DFT results

Crystal	Space group	Case	Method	Remark	Result
monoclinic Sc₂FeSi₂	C2/m	(010)-oriented surface, 5.9 Å film	DFT-r2SCAN	-	nearest-neighbor distance averaged over all atoms 2.495 Å; film thickness measured between the outermost atomic centers 4.213 Å; min. internuclear distance 2.305 Å
YAgSn	-	(10-10)-oriented film, about 8 Å thick, with Zn for the outermost Ag	DFT-PBEsol	-	nearest-neighbor distance averaged over all atoms 2.862 Å; thickness between the outermost atoms 6.744 Å; distance from a substituted site to the nearest host atom in the film 2.740 Å
cubic MoMn₂Al	Fm-3m	(110)-oriented surface, 4.1 Å film	DFT-r2SCAN	doubtful	nearest-neighbor distance averaged over all atoms 2.599 Å; film thickness measured between the outermost atomic centers 2.460 Å; min. internuclear distance 2.569 Å
rhombohedral CaCu₂Al	R-3m	(11-20)-oriented surface, 12.6 Å film	DFT-r2SCAN	-	nearest-neighbor distance averaged over all atoms 2.547 Å; film thickness measured between the outermost atomic centers 10.59 Å; min. internuclear distance 2.417 Å
tetragonal ScTe₄	P4/mcc	(100)-oriented surface, 12.6 Å film	DFT-r2SCAN	-	nearest-neighbor distance averaged over all atoms 2.838 Å; film thickness measured between the outermost atomic centers 10.40 Å; min. internuclear distance 2.763 Å
AgAuCuSn	-	(010)-oriented film, about 9 Å thick (on the ordered crystal's own axes), with Ni for the outermost Ag	DFT-PBEsol	-	nearest-neighbor distance averaged over all atoms 2.606 Å; thickness between the outermost atoms 7.040 Å; distance from a substituted site to the nearest host atom in the film 2.498 Å
orthorhombic AuAsTe	Pnma	(010)-oriented surface, 9.0 Å film	DFT-PBEsol	-	nearest-neighbor distance averaged over all atoms 2.515 Å; film thickness measured between the outermost atomic centers 6.976 Å; min. internuclear distance 2.433 Å
rhombohedral VCoSi	R-3m	(11-20)-oriented surface, 5.6 Å film	DFT-r2SCAN	-	nearest-neighbor distance averaged over all atoms 2.279 Å; film thickness measured between the outermost atomic centers 4.052 Å; min. internuclear distance 2.230 Å
Al2O3	P21/c	(010) surface, 6.0 Å film	DFT-HSE06	-	nearest-neighbor distance averaged over all atoms 1.724 Å; film thickness measured between the outermost atomic centers 4.720 Å; min. internuclear distance 1.668 Å
monoclinic ZrPd₆Au₂	C2/m	(100)-oriented surface, 16.8 Å film	DFT-r2SCAN	-	nearest-neighbor distance averaged over all atoms 2.743 Å; film thickness measured between the outermost atomic centers 15.58 Å; min. internuclear distance 2.637 Å
Sc2S	P4/nmm	(110) surface, 10.2 Å film	DFT-r2SCAN	-	nearest-neighbor distance averaged over all atoms 2.505 Å; film thickness measured between the outermost atomic centers 8.110 Å; min. internuclear distance 2.472 Å
WCr2	-	(10-10) film, about 8 Å thick, with Fe for the outermost Cr	DFT-PBEsol	-	nearest-neighbor distance averaged over all atoms 2.427 Å; thickness between the outermost atoms 7.040 Å; distance from a substituted site to the nearest host atom in the film 2.348 Å